With BEEF-vdW, we obtain for orthorhombic Eu2Mg4SiGe3 (space group #38) a magnetization M of 1.4 Bohr magnetons per atom.
Calculations on a two-dimensional crystal of monoclinic HfPt3S8 (space group #12) (1 layer) with DFT (LDA) yield a conduction band minimum below the vacuum level of 5.4 eV.
With DFT-PBEsol, we obtain for monoclinic HfTi3Rh4Si4 (space group #6) a B0 of 203 GPa.
With MS1, we obtain for an orthorhombic Ag2In(010) slab (space group #62) (6.3 Å film) a WF of 4.0 eV.
With r2SCAN+rVV10, we obtain for monoclinic CdMn2Br6 (space group #12) a V/N of 28 Å^3/atom.
With DFT-r2SCAN, we obtain for a trigonal Ga4NP2As(11-20) slab (space group #156) (5.6 Å film) a computed band-gap energy of 1.3 eV.
With vdW-DF2, we obtain for a neutral vacancy on the Ag sublattice in rhombohedral Ca2Pd3Ag (space group #166) (24-atom cell, from the pure elements) (remark: doubtful: it includes the strain energy of another functional's geometry) a ΔEf of 0.4 eV.
With DFT-HSE06, we obtain for a neutral C interstitial in trigonal BaSi2 (space group P-3m1) (27-atom cell) an average DOS within approximately ±0.4 eV of the Fermi level of 0.285 states/eV per atom.